DFT results

Calculations on cubic GaBe2Ta3C in Fd-3m, no. 227 with r2SCAN, intrinsic part, bands filled at 300 K yield a spin Hall conductivity σSH from the r2SCAN meta-GGA of -1682 ħ/e S/cm and a SHC for spin along the spin-current direction (r2SCAN) of 0 ħ/e S/cm.
Calculations on Sr6Ni5O15 in R32 with r2SCAN+U yield a bulk modulus B0 of 117 GPa.
With Boltzmann equation in PET-MAD, on a structure that the potential relaxed and DFT didn't, we obtain for orthorhombic Al2BeGeN4 in Pmn21, no. 31 (temperature: 300) a mean LTC at 300 K (phonon Boltzmann equation, machine-learned force field) of 71.35 W/m·K, a κL along the highest-κL direction (BTE, MLIP, 300 K) of 75.64 W/m·K, a Boltzmann-transport lattice thermal conductivity κl along the poorest-conducting direction at 300 K from a machine-learned force field of 64.61 W/m·K, a ratio of maximum to minimum directional lattice thermal conductivity at 300 K from the Boltzmann transport equation with a machine learning interatomic potential of 1.17, a directionally averaged lattice thermal conductivity κL of the isotopically pure crystal at 300 K from the phonon BTE with an ML potential of 77.73 W/m·K and an average phonon broadening relative to mode frequency at 300 K from the BTE with a machine-learning force field of 0.29 %.
Calculations on hexagonal CoBO3 in P6322, no. 182 with r2SCAN yield a density ρ of 4.93 g cm⁻³, a formation energy with respect to competing phases of 146 meV atom⁻¹ and an E_coh per atom of 5.68 eV atom⁻¹.